Calculated properties

compound; space group; case; theory; remark; result; measured
intermetallic Ca2MgNi2(100) surface; Immm; 10.3 Å film; WC; -; computed band gap 0.00 eV; -
In2AlAsSb2; I-4m2; (100) surface, 6.6 Å film; HSE06; -; computed band gap 0.61 eV; -
gallium aluminum nitride GaAl4N5; Cm; neutral antisite nitrogen on the aluminum sublattice (site 1 of 4), 50-atom cell; PBEsol; -; computed electronic gap between occupied and empty levels 0.596 eV; -
Sn (elemental tin); Cmcm; -; PBEsol; -; "average DOS within approximately ±0.4 eV of the Fermi level 0.094 states/eV per atom; Voigt–Reuss–Hill shear modulus 17.79 GPa; Hill Young's modulus EH 45.84 GPa; Voigt-Reuss-Hill Poisson ratio ν_VRH 0.288; empirically estimated Vickers hardness 2.686 GPa; speed of sound (longitudinal, polycrystalline) 3.380 km s⁻¹"; "Sn (I41/amd): Poisson's ratio 0.34 (298 K), Vickers hardness 5 kgf/mm², longitudinal speed of sound 3.32 km/s (298 K); Sn (body-centred tetragonal, I41/amd): shear modulus 19 GPa; Sn (β, I41/amd): Young's modulus 50 GPa"
strontium nickel tin silicide SrNiSnSi; Pm; -; optB86b-vdW; -; average DOS within approximately ±0.4 eV of the Fermi level 0.476 states/eV per atom; -
intermetallic WPt4; I4/m; -; r2SCAN; -; mean atomic volume 15.3 A^3/atom; -
intermetallic Ru7CuAl6; P4/mmm; -; vdW-DF-cx; doubtful: it includes the strain energy of another functional's geometry; formation enthalpy -0.44 eV atom⁻¹; -
Lu2Te3 (lutetium sesquitelluride); Fddd; (100) slab, 8.4 Å film; r2SCAN; -; computed minimum direct band gap 1.284 eV; -